First-principles data

La₄FeSn in P-1, #2 by r2SCAN -> states at the Fermi level 0.72 per eV per atom
MnFeCo₂ in P4/mmm, #123 by r2SCAN -> states at the Fermi level 0.47 per eV per atom
NbBi in Pmma, #51 by r2SCAN+rVV10 -> states at the Fermi level 0.60 per eV per atom
Ca₂CuZn₃ in Fmmm, #69 by r2SCAN -> states at the Fermi level 0.52 per eV per atom
Ti2FeGa in P4/mmm by r2SCAN -> states at the Fermi level 0.46 per eV per atom
Bi8Se9 in R-3m by r2SCAN+rVV10 -> states at the Fermi level 0.043 per eV per atom
Ca₂Zn₃Ge in Fmmm, #69 by r2SCAN -> states at the Fermi level 0.44 per eV per atom
Ag₂CrF₆ in P-1, #2 by r2SCAN+U -> states at the Fermi level 0.084 per eV per atom
NiPd₂Cu₆ in C2/m, #12 by r2SCAN -> states at the Fermi level 0.36 per eV per atom
Ta₂VMn in P4/mmm, #123 by r2SCAN -> states at the Fermi level 0.99 per eV per atom
MgNb₃Ir₄ in P4/mmm, #123 by r2SCAN -> states at the Fermi level 0.82 per eV per atom
YPd₂Ge₂ in P4/nmm, #129 by r2SCAN -> states at the Fermi level 0.48 per eV per atom
Ag₆ZnIn in R-3, #148 by r2SCAN -> states at the Fermi level 0.32 per eV per atom
NiRh₅Ga₆ in C2/m, #12 by r2SCAN -> states at the Fermi level 0.29 per eV per atom
MgGaAl in P-6m2, #187 by r2SCAN -> states at the Fermi level 0.32 per eV per atom
TiNbCo₂ in P4/mmm, #123 by r2SCAN -> states at the Fermi level 0.67 per eV per atom
Cu₂NiGeTe₄ in I-42m, #121 by r2SCAN+rVV10 -> states at the Fermi level 0.57 per eV per atom
PtAu₁₄Zn in Amm2, #38 by r2SCAN -> states at the Fermi level 0.21 per eV per atom
SrAu₆Zn₃ in P2₁/c, #14 by r2SCAN -> states at the Fermi level 0.28 per eV per atom
Mn2Pd6Cu in Fmmm by r2SCAN -> states at the Fermi level 0.43 per eV per atom
SrBi₄Cu₃O₁₂ in Im-3, #204 by r2SCAN+U -> states at the Fermi level 0.13 per eV per atom
Sc6Te3SeS2 in C2/m by r2SCAN -> states at the Fermi level 0.39 per eV per atom
Sr₃Rh₂Ga₉ in Immm, #71 by r2SCAN -> states at the Fermi level 0.33 per eV per atom
Y3Mg9Rh2 in Immm by r2SCAN -> states at the Fermi level 0.69 per eV per atom